Calculated properties

| Crystal | Space group | System | Theory | DOS spin polarization near EF [%] | Largest atomic spin magnetic moment [μ_B] |
|---|---|---|---|---|---|
| Mg6 Ti1 Y1 | P4/mmm | lanthanum at the yttrium position (La_Y), 1 of 4 replaced | GGA-PBEsol | 2.56 | 1.358 |